Calculated properties

m-zirconia, pair made of a Cl substitutional on O and a Si substitutional on Zr, charge 0, spin 1/2, on the O site with 3 Zr at a mean 2.09 Å, about C1 symmetry, nucleus: Zr with 7 O at 2.07 to 2.27 Å, 3.18 Å from the atom with the most spin
functional: r2SCAN on HSE06 geometries
remark: hardly checked against measurements for such a metal; this charge is never the stable one; the orbital term is left out, and may be large; the isotropic part lacks core polarization; in a test radical the isotropic part was over 25% off the all-electron value
axial hyperfine parameter b of ⁹¹Zr (defined by A∥ = a + 2b): -6.60 MHz